Computed values

Calculations on LuFe10Si2 (Immm) with DFT (r2SCAN) yield a maximum local magnetic moment of 2.83 Bohr magnetons, a saturation magnetization of 1.69 T, a Fermi-level spin polarization magnitude of 24 % and a lowest energy among non-FM spin configurations, referenced to FM of 161 meV per magnetic atom.

Calculations on spinel cadmium manganite with DFT (r2SCAN) yield a calculated energy gap of 1.24 eV.

With DFT (r2SCAN), we obtain for Ta$_2$Rh$_5$Ge (Pbam) a formation enthalpy of -0.62 eV/atom.

Calculations on CoCu (R-3m) with DFT (r2SCAN) yield a calculated density of 9.18 g/cc, an E$_{compound}$ − E$_{competing}$ phases of 70 meV per atom, an E$_{coh}$ of 4.24 eV/atom and a DOS at E$_F$ of 0.46 per eV per atom.